{"formula": "AlCu3Te4", "sg": "#215", "xc": "DFT (r2SCAN)", "interband ε2 (3 eV)": 1.5, "interband ε2 (5 eV)": 13}
{"formula": "Au2Y2Zn3", "sg": "#12", "xc": "DFT (r2SCAN)", "interband ε2 (3 eV)": 7.6, "interband ε2 (5 eV)": 6.6}
{"formula": "As3La8SiTe4", "sg": "#166", "xc": "r2SCAN+rVV10", "interband ε2 (0.5 eV)": 1.7, "interband ε2 (0.75 eV)": 2.8, "interband ε2 (1 eV)": 1.9, "interband ε2 (1.25 eV)": 1.8, "interband ε2 (1.5 eV)": 4.3, "interband ε2 (2 eV)": 3.4}
{"formula": "Nb3Sn2Ta3", "sg": "#25", "xc": "DFT (r2SCAN)", "interband ε2 (3 eV)": 19, "interband ε2 (5 eV)": 10}
{"formula": "CLu2Tl", "sg": "#194", "xc": "DFT (r2SCAN)", "interband ε2 (3 eV)": 7.6, "interband ε2 (5 eV)": 7.4}
{"formula": "CuGaIrPd", "sg": "#216", "xc": "DFT (r2SCAN)", "interband ε2 (3 eV)": 11, "interband ε2 (5 eV)": 6.0}
{"formula": "Ga4Pd4Pt5", "sg": "#87", "xc": "DFT (r2SCAN)", "interband ε2 (3 eV)": 11, "interband ε2 (5 eV)": 6.9}
{"formula": "UCo4B4", "sg": "P42/nmc", "xc": "DFT (r2SCAN)", "interband ε2 (3 eV)": 16, "interband ε2 (5 eV)": 8.9}
{"formula": "Al4La3Pt4", "sg": "#71", "xc": "DFT (r2SCAN)", "interband ε2 (0.5 eV)": 71, "interband ε2 (0.75 eV)": 41, "interband ε2 (1 eV)": 33, "interband ε2 (1.25 eV)": 25, "interband ε2 (1.5 eV)": 24, "interband ε2 (2 eV)": 15}
{"formula": "Ge3La2Mg3Zn3", "sg": "#189", "xc": "DFT (r2SCAN)", "interband ε2 (3 eV)": 21, "interband ε2 (5 eV)": 7.8}
{"formula": "Hf2Rh5Sb", "sg": "Pbam", "xc": "DFT (r2SCAN)", "interband ε2 (0.5 eV)": 37, "interband ε2 (0.75 eV)": 36, "interband ε2 (1 eV)": 31, "interband ε2 (1.25 eV)": 30, "interband ε2 (1.5 eV)": 30, "interband ε2 (2 eV)": 28}
{"formula": "In3Mg2Pd3", "sg": "#193", "xc": "DFT (r2SCAN)", "interband ε2 (3 eV)": 9.8, "interband ε2 (5 eV)": 4.9}
{"formula": "LaMgAgAl", "sg": "F-43m", "xc": "DFT (r2SCAN)", "interband ε2 (0.5 eV)": 3.9, "interband ε2 (0.75 eV)": 12, "interband ε2 (1 eV)": 22, "interband ε2 (1.25 eV)": 26, "interband ε2 (1.5 eV)": 18, "interband ε2 (2 eV)": 26}
{"formula": "AlCCa", "sg": "#166", "xc": "r2SCAN+rVV10", "interband ε2 (3 eV)": 4.7, "interband ε2 (5 eV)": 6.1}
{"formula": "AlAu2Bi", "sg": "#166", "xc": "DFT (r2SCAN)", "interband ε2 (3 eV)": 13, "interband ε2 (5 eV)": 4.3}
{"formula": "TbTc2", "sg": "P63/mmc", "xc": "DFT (r2SCAN)", "interband ε2 (3 eV)": 18, "interband ε2 (5 eV)": 7.8}
{"formula": "Y2PdAg6", "sg": "C2/m", "xc": "DFT (r2SCAN)", "interband ε2 (3 eV)": 8.1, "interband ε2 (5 eV)": 6.1}
{"formula": "RuZr5", "sg": "#123", "xc": "DFT (r2SCAN)", "interband ε2 (0.5 eV)": 110, "interband ε2 (0.75 eV)": 68, "interband ε2 (1 eV)": 41, "interband ε2 (1.25 eV)": 26, "interband ε2 (1.5 eV)": 21, "interband ε2 (2 eV)": 21}
{"formula": "IrLa6Pt2Ru", "sg": "#146", "xc": "DFT (r2SCAN)", "interband ε2 (0.5 eV)": 51, "interband ε2 (0.75 eV)": 38, "interband ε2 (1 eV)": 32, "interband ε2 (1.25 eV)": 28, "interband ε2 (1.5 eV)": 22, "interband ε2 (2 eV)": 16}
{"formula": "TiTaZn", "sg": "Cmme", "xc": "DFT (r2SCAN)", "interband ε2 (3 eV)": 17, "interband ε2 (5 eV)": 8.4}
{"formula": "LiTmSn", "sg": "P63mc", "xc": "DFT (r2SCAN)", "interband ε2 (3 eV)": 10, "interband ε2 (5 eV)": 8.8}
{"formula": "BiCa2IrN", "sg": "#123", "xc": "DFT (r2SCAN)", "interband ε2 (0.5 eV)": 39, "interband ε2 (0.75 eV)": 29, "interband ε2 (1 eV)": 15, "interband ε2 (1.25 eV)": 7.1, "interband ε2 (1.5 eV)": 6.2, "interband ε2 (2 eV)": 6.1}
{"formula": "Ge2LaPd5Y", "sg": "#123", "xc": "DFT (r2SCAN)", "interband ε2 (3 eV)": 10, "interband ε2 (5 eV)": 7.5}
{"formula": "GaMo2Ti", "sg": "#40", "xc": "DFT (r2SCAN)", "interband ε2 (3 eV)": 23, "interband ε2 (5 eV)": 9.8}
{"formula": "Hf3ZrCu2", "sg": "P4mm", "xc": "DFT (r2SCAN)", "interband ε2 (0.5 eV)": 65, "interband ε2 (0.75 eV)": 45, "interband ε2 (1 eV)": 38, "interband ε2 (1.25 eV)": 31, "interband ε2 (1.5 eV)": 27, "interband ε2 (2 eV)": 19}
{"formula": "GdCu2In", "sg": "Fm-3m", "xc": "DFT (r2SCAN)", "interband ε2 (0.5 eV)": 28, "interband ε2 (0.75 eV)": 31, "interband ε2 (1 eV)": 28, "interband ε2 (1.25 eV)": 22, "interband ε2 (1.5 eV)": 22, "interband ε2 (2 eV)": 21}
{"formula": "ScPd", "sg": "Pnma", "xc": "DFT (r2SCAN)", "interband ε2 (0.5 eV)": 68, "interband ε2 (0.75 eV)": 49, "interband ε2 (1 eV)": 39, "interband ε2 (1.25 eV)": 27, "interband ε2 (1.5 eV)": 18, "interband ε2 (2 eV)": 15}
{"formula": "WRh2Zn2", "sg": "Cmmm", "xc": "DFT (r2SCAN)", "interband ε2 (3 eV)": 17, "interband ε2 (5 eV)": 11}
{"formula": "Hf2InSb3", "sg": "#115", "xc": "DFT (r2SCAN)", "interband ε2 (3 eV)": 21, "interband ε2 (5 eV)": 14}
{"formula": "Ag2AlSn", "sg": "#123", "xc": "DFT (r2SCAN)", "interband ε2 (0.5 eV)": 33, "interband ε2 (0.75 eV)": 38, "interband ε2 (1 eV)": 50, "interband ε2 (1.25 eV)": 48, "interband ε2 (1.5 eV)": 44, "interband ε2 (2 eV)": 25}
{"formula": "BaInMg2Si", "sg": "#107", "xc": "DFT (r2SCAN)", "interband ε2 (3 eV)": 13, "interband ε2 (5 eV)": 5.2}
{"formula": "Mg2Rh3Sn2", "sg": "#166", "xc": "DFT (r2SCAN)", "interband ε2 (0.5 eV)": 39, "interband ε2 (0.75 eV)": 15, "interband ε2 (1 eV)": 20, "interband ε2 (1.25 eV)": 21, "interband ε2 (1.5 eV)": 17, "interband ε2 (2 eV)": 15}